First-principles data

With r²SCAN, we obtain for H substituting for N at an a-type threading edge dislocation (TED) in gallium nitride (space group P6$_{3}$mc) (Burgers vector 1/3⟨11-20⟩, line along [0001], glide plane (1-100), core structure: 8 ring, one defect per 10.4 Å of line) (remark: this method missed its lab check in Si; the clean core has a lower form, which was corrected for; the core shifts or is rebuilt, so it depends on the defects' spacing) a defect–dislocation binding energy at E$_{F}$ = E$_{V}$ + 0.5 eV, positive for attraction of 2.78 eV and a defect–dislocation binding energy at E$_{F}$ = E$_{V}$ + 2.03 eV, positive for attraction of 4.65 eV.
Calculations on an O atom (bonded to 2 Ga; 3.99 Å from the defect) at an O vacancy (charge 0; the missing O was bonded to 3 Ga; nearest metals Ga at 1.5 Å, Ga at 1.5 Å, Ga at 2.0 Å, Ga at 3.2 Å and Zn at 3.3 Å) in a-Ga-Zn-O (cation ratio Ga:Zn = 5:1) with r²SCAN (remark: not checked against measurements; a learned potential made the glass; with the core hole its sign may differ) yield an initial-state O 1s core-level shift (CLS) from the mean O binding energy in the defect-free film of -0.73 eV and a defect-induced initial-state shift in the O 1s binding energy of the same atom of -0.15 eV.
Calculations on an ordered monolayer of the aminosilane C14H16F17NSi (O-H* + R-SiMe2(NMe2) → O-SiMe2R* + HNMe2, R = 1H,1H,2H,2H-perfluorodecyl) on 4H-SiC(0001) with one OH on every top-layer Si atom with r²SCAN+rVV10 on rev-vdW-DF2 geometries (remark: this kind of calculation missed its lab check; on the hexagonally stacked one of this polytype's two terraces; at one density or more, the reference surface relaxed to a lower form) yield a most favourable monolayer density in terms of energy per molecule (of 2.04, 2.44 and 3.05) of 2.04 molecules/nm².
With ωB97M-V/SMD//B3LYP-D4 with 12 explicit outer waters, we obtain for the loss of H⁺ from [Pb(C$_{3}$H$_{3}$O$_{4}$)(H$_{2}$O)$_{3}$]⁺ to give [Pb(C$_{3}$H$_{2}$O$_{4}$)(H$_{2}$O)$_{3}$] in water (ligand, in any protonation state: malonate) (remark: this method missed its lab check; the method's mean absolute error on like measurements is 1.6 log units) an acidity constant pK_a at 25 °C of 0.7 and a standard Gibbs free energy change for the reaction at 25 °C of 3.9 kJ/mol.
Calculations on a Si atom (bonded to H and 3 Cl, and to N of the surface) of intact adsorbed SiHCl3 on bare AlN(10-10) (coverage 1.08 per nm²) with r²SCAN ΔSCF on r²SCAN+rVV10 geometries (remark: not checked against measurements; partly dissociated, with a bond stretched by over 18%; at best metastable, as a reacted form is lower) yield a Si 2p3/2 core-level shift relative to Si bonded to H and 3 Cl in gas-phase SiHCl$_{3}$ of -1.57 eV, an initial-state Si 2p3/2 core-level shift vs. Si bonded to H and 3 Cl in gas-phase SiHCl$_{3}$ of 0.03 eV and a ΔBE_final(Si 2p3/2) vs. Si bonded to H and 3 Cl in gas-phase SiHCl$_{3}$ of -1.60 eV.
With LC-ωPBE-D3(BJ)/SMD//B3LYP-D4, we obtain for the breaking of the Ge-O bond in a cluster model of GeO$_{2}$, Ge(OH)$_{3}$-OGe(OH)$_{3}$, on reaction with OH⁻ in the aqueous phase (with 2 extra explicit water molecules and 1 M etchant, via an associative route) (remark: this method missed its lab check) a Gibbs free energy of the reactant complex relative to the separated reactants at 25 °C of -30.3 kJ/mol, a Gibbs free energy of the first transition state (Ge-O bond formation and H transfer) relative to the separated reactants at 25 °C of -11.3 kJ/mol, a relative Gibbs energy of the intermediate adduct (25 °C, separated reactants taken as zero) of -34.4 kJ/mol, a G$_{rel}$(TS2) at 25 °C (Ge–O bond rupture, isolated reactants = 0) of -2.4 kJ/mol and a Gibbs free energy of the product complex relative to the separated reactants at 25 °C of -21.8 kJ/mol.
With r²SCAN, we obtain for an In atom (neighbours O at 2.14, 2.15, 2.16, 2.18 and 2.34 Å; H at 1.96 Å; nearest metal In at 3.25 Å; 1.96 Å from the defect) at an O vacancy holding two H (charge +2; as one H on metal and a hydroxyl; the missing O was bonded to 4 In; nearest metals In at 2.1 Å, In at 2.1 Å, In at 2.4 Å, In at 2.6 Å and In at 3.5 Å) in amorphous In2O3 (remark: not checked against measurements; a learned potential made the glass; without the cell's charged background, about 0.2 eV higher per unit of positive charge; with the core hole its sign may differ) an initial-state In 1s core-level shift (CLS) from the mean In binding energy in the defect-free film of 0.46 eV and a defect-induced initial-state shift in the In 1s binding energy of the same atom of 0.28 eV.
With LDA, we obtain for tin-doped ZrO$_{2}$ in the polar Pca2_1 phase, Sn on 6.25% of cation sites (uniform switching through the tetragonal structure, (111) film, ε$_{biax}$ = -2%, one quasirandom Zr$_{30}$Sn$_{2}$O$_{64}$ cell) (remark: the same calculation in r2SCAN+rVV10 missed its lab check; real films switch at far lower fields) an E$_{c}$,int from the path's maximum slope, forward direction of 10.0 MV/cm and a backward-switching intrinsic E$_{c}$, from the steepest gradient of the energy–polarization path of 9.6 MV/cm.
Calculations on an In atom (bonded to 6 O at 2.12 to 2.32 Å) in amorphous indium gallium zinc oxide with an atomic ratio of In:Ga:Zn = 2:3:1 (defect-free quenched configuration #5) with r²SCAN (remark: such values missed their lab check, which had only other elements; a learned potential made the glass) yield a QCC C_Q for In-115 of 200 MHz and an EFG tensor asymmetry of 0.65.
With HISS, we obtain for the La$_{\mathrm{Zr}}$-Vac$_{\mathrm{O}}$ complex in ordered Hf$_{0.5}$Zr$_{0.5}$O$_{2}$ (space group Pc) (O position, neighbour shell 1 Hf + 2 Zr averaging 2.11 Å, spin moment 0 μB at q = +1, 1 μB at q = 0) a mass-weighted lattice relaxation ΔQ between the +1 and 0 charge states of 2.97 amu^½ Å and a largest atom displacement on changing charge state, +1/0 of 0.29 angstrom.
With rev-vdW-DF2//r²SCAN+rVV10, we obtain for the etch step (*Ge)(*Si)(*SiH)GeH + H2O(g) → (*Ge)(*Si)GeH(OH) + *SiH2 (H2O breaking the Ge-Si dimer bond) on Si$_{0.5}$Ge$_{0.5}$(100)-(2×1):H (one H per dimer atom) (reacting Ge with initial Ge–H 1.54 Å, Ge–Si 2.40 and 2.46 Å and Ge–Ge 2.44 Å, 2.46 Å bond cleaved, 1.22 nm² supercell) (remark: r2SCAN+rVV10 missed its lab check on barriers; one random arrangement of the alloy) an E$_{a}$ (from the adsorbed state) of 1.36 eV, a relative TS energy (separated reactants = 0) of 1.14 eV, an energy barrier for the reverse reaction of 1.19 eV and an overall activation energy (maximum energy increase from any state to any subsequent state) of 1.36 eV.
With r²SCAN+rVV10, we obtain for the band of the bend of CH bonded to two C and Hf (mixed with the C-C stretch of CH bonded to two C and Hf; antisymmetric deformation of CH3 bonded to N; the highest in wavenumber of 6 such; 3 modes per cell) at the reacting site before the step O-H* + (O)2Hf(C5H5)(NMe2)* → (O)3Hf(C5H5)* + HNMe2 (earlier: HfCp(NMe2)3 binds at O-H and loses NMe2 as HNMe2, then the grafted group loses NMe2 as HNMe2 to another O-H) on amorphous SiO$_{2}$ slab bearing 4.1 OH per square nanometer of surface (1.5 nm² surface cell) (remark: such values missed their lab check in r2SCAN+rVV10; one small patch, and a learned potential made the glass) an ω$_{harm}$ (intensity-weighted mean) of 1463 cm-1 and a harmonic frequency ω of the deuterated analog (D for H) of 1242 cm-1.
With PBEsol + Kubo-Greenwood, we obtain for randomly placed Cu atoms on Zr sites in ZrN (space group Fm-3m) (2.9 per 100 lattice sites, or 6% of the Zr sites, atoms at rest, averaged over directions) an electrical resistivity in the T → 0 limit of 15.1 uOhm cm and a concentration-normalised residual resistivity of the defects of 5.2 μΩ cm per % of sites.
Calculations on magnesium diffusion via vacancies in tantalum hemicarbide (space group P$\bar{3}$m1) (on the Ta sublattice, in a pair with one Ta vacancy) with optB86b-vdW on r²SCAN geometries (remark: not checked against measurements; activation energies built on it missed their lab check) yield a migration energy in the (001) plane of 3.59 eV, an upper-bound activation energy for migration in three dimensions of 6.21 eV and an E$_{saddle}$,max (solute hops) − E$_{min}$ (solute–vacancy pair) of 2.63 eV.
Calculations on the aqueous cleavage of the Si-O bond of Si(C(CH3)3)(OH)2-OSiH3 (a cluster model of a low-k film or a silane's monolayer) by acid hydrolysis with H3O⁺ (with 3 extra explicit water molecules and 1 M etchant, via an associative route) with ωB97M-V/SMD//B3LYP-D4 (remark: this method missed its lab check; probably too high, as the hydronium must stay beside the bond) yield an E$_{elec}$(RC) rel. to isolated reactants of -41.2 kJ/mol, an electronic energy ΔE of transition state 1 (2 hydrogen transfers and Si–O bond formation) referenced to the free reactants of 27.8 kJ/mol, an electronic energy ΔE of the addition intermediate referenced to the free reactants of 23.5 kJ/mol, a relative electronic energy of TS2 (Si-O scission, separated reactants as zero) of 24.5 kJ/mol and an electronic energy of the product complex relative to the isolated reactants of -21.6 kJ/mol.
With HSE06 ΔSCF on r²SCAN+rVV10 geometries, we obtain for a C atom (bonded to O and Co; one of 6 alike) of intact adsorbed dicobalt hexacarbonyl tert-butylacetylene on ($\bar{1}$11)-oriented monoclinic HfO$_{2}$ after surface hydroxylation (2.3 × 10¹⁴ terminal and 2.3 × 10¹⁴ bridging OH groups/cm²) (adsorbate coverage of 0.76 per nm²) (remark: its lab check passed, but had no case like this; less sure, as electrons probably drifted into a level that the hole pulls down) a C 1s binding energy (referenced to the vacuum level of the adsorbate-free surface, calibrated to one measured line) of 293.55 eV.